Simulation summary

| Formula | Symmetry | System | Theory | Remark | Substitutional energy [eV] |
|---|---|---|---|---|---|
| YRuP | P$\bar{6}$2m | $\mathrm{Co_{Ru}}$ center, 1 in 9 | r2SCAN+rVV10 | - | 0.8 |
| vysotskite (palladium monosulfide) | P4$_{2}$/m | $\mathrm{Ca_{Pd}}$ center (site 3 of 3), 1 in 16 | LDA | doubtful: it includes the strain energy of another functional's geometry | -2.3 |
| Nb$_{3}$Si$_{2}$ | P4/mbm | $\mathrm{Cd_{Si}}$ center, 1 in 12 | WC | doubtful: it includes the strain energy of another functional's geometry | 2.5 |
| KP$_{2}$BiS$_{6}$ | P2$_{1}$ | $\mathrm{Se_{S}}$ center (site 2 of 6), 1 in 24 | PBEsol | - | 0.4 |
| SbAsS3 | Pnma | Bi substituting for Sb, 1 in 8 | r2SCAN+rVV10 | doubtful: the cells may differ in a second way, such as a distortion that only some of them made, so their differences needn't come from the stated change | -0.4 |
| Ba$_{2}$Au$_{3}$Zn$_{4}$Sn | C222 | $\mathrm{Ag_{Zn}}$ center (site 2 of 3), 1 in 12 | PBEsol | - | 0.3 |
| FeCo$_{4}$Ga$_{3}$ | R$\bar{3}$m | $\mathrm{Ni_{Co}}$ center (8-fold site), 1 in 16 | optPBE-vdW | doubtful: it includes the strain energy of another functional's geometry | -0.1 |
| ordered Ta$_{0.75}$Nb$_{0.25}$Co$_{2}$ | P$\bar{4}$m2 | $\mathrm{Mo_{Ta}}$ center (next to 12 Co and 4 Ta), 1 in 6 | PET-OMat-S (machine-learned potential) | - | 0.7 |
| Sr$_{2}$TaNb$_{4}$O$_{9}$ | P4/mmm | $\mathrm{Se_{O}}$ center (next to 2 Ta), 1 in 18 | HSE06 | doubtful: it includes the strain energy of another functional's geometry | 4.1 |
| rhombohedral NaK2SbCl6 | No. 146 | cesium on the potassium site (site 2 of 2), 1 of 8 replaced | PBEsol+D3(BJ) | - | -0.4 |
| Cu2C3S3 | P-1 | Ag substituting for Cu (site 3 of 3), 1 in 8 | PBEsol | - | 0.3 |
| TiTaMoRh | F-43m | Mn substituting for Mo, 1 in 8 | r2SCAN | doubtful: a missing or small moment may come from starting with too little spin, or none | 0.7 |
| tellurium | P3$_{1}$21 | $\mathrm{Cu_{Te}}$ center, 1 in 27 | PET-OMat-S+D3(BJ) (machine-learned potential) | - | 0.6 |
| MgBe2Te3 | Cc | Ga substituting for Be (site 1 of 2), 1 in 12 | r2SCAN | - | 1.3 |
| InGa$_{7}$Se$_{4}$S$_{4}$ | Pm | $\mathrm{Bi_{Se}}$ center (site 3 of 4), 1 in 8 | PET-OMat-S+D3(BJ) (machine-learned potential) | - | 2.1 |
| Ag$_{3}$BiSe$_{4}$ | Pmn2$_{1}$ | $\mathrm{Cl_{Se}}$ center (site 1 of 3), 1 in 16 | PET-OMAD-S (machine-learned potential) | - | -1.0 |
| CuZn$_{2}$AlTe$_{4}$ | I$\bar{4}$2m | $\mathrm{Sn_{Al}}$ center, 1 in 5 | SOGGA | doubtful: it includes the strain energy of another functional's geometry | 1.3 |
| Li$_{4}$MoO$_{5}$ | P$\bar{1}$ | $\mathrm{Br_{O}}$ center (site 2 of 5), 1 in 20 | BEEF-vdW | doubtful: it includes the strain energy of another functional's geometry | 3.3 |
| chalcopyrite CdGeP2 | I-42d | Ti substituting for Cd, 1 in 8 | LDA | - | 0.0 |
| BaCa$_{2}$MgSi$_{2}$O$_{8}$ | P$\bar{3}$ | $\mathrm{Sb_{Si}}$ center, 1 in 6 | r2SCAN+rVV10 | doubtful: it includes the strain energy of another functional's geometry | 7.2 |
| TaNbWAl9 | Fmm2 | Cd substituting for Al (next to 8 Al, 2 Nb, 1 Ta and 1 W), 1 in 27 | optB88-vdW | doubtful: it includes the strain energy of another functional's geometry | 0.9 |
| BaPdAg | P$\bar{6}$m2 | $\mathrm{Pt_{Ag}}$ center, 1 in 12 | r2SCAN+D3(BJ) | doubtful | -0.8 |
| bismuth oxytelluride | I4/mmm | $\mathrm{Lu_{Bi}}$ center, 1 in 10 | HSE06 | doubtful: it includes the strain energy of another functional's geometry | -5.5 |
| Sr$_{3}$Ni$_{4}$Cu$_{4}$ | I$\bar{4}$2m | $\mathrm{Ca_{Sr}}$ center, 1 in 9 | r2SCAN | - | -0.1 |
| InGa$_{5}$N$_{2}$As$_{4}$ | Pm | $\mathrm{Bi_{As}}$ center (site 3 of 4), 1 in 8 | r2SCAN+rVV10 | doubtful: it includes the strain energy of another functional's geometry | 1.6 |
| TaRuPd2 | P4/mmm | Nb substituting for Ta, 1 in 8 | HSE06 | doubtful: it includes the strain energy of another functional's geometry | 0.3 |
| CoGaSn | F$\bar{4}$3m | $\mathrm{Al_{Ga}}$ center, 1 in 8 | revTPSS | doubtful: it includes the strain energy of another functional's geometry | -0.2 |
| Zr$_{6}$CuTe$_{2}$ | P31m | $\mathrm{Se_{Te}}$ center, 1 in 12 | PBEsol | - | -0.5 |
| lead zirconate titanate 50/50 | R3m | $\mathrm{Sb_{Pb}}$ center (site 2 of 2), 1 in 8 | r2SCAN | - | 2.1 |
| CsLiMgS2 | C2/m | Te substituting for S (5-fold site), 1 in 12 | r2SCAN+rVV10 | - | 1.6 |
| cubic perovskite thallium manganese trichloride | - | $\mathrm{I_{Cl}}$ center, 1 in 18 | SevenNet-0 (machine-learned potential) | - | 1.1 |
| Sr2CaAl9 | R-3m | Y substituting for Sr, 1 in 8 | HSE06 | - | -0.7 |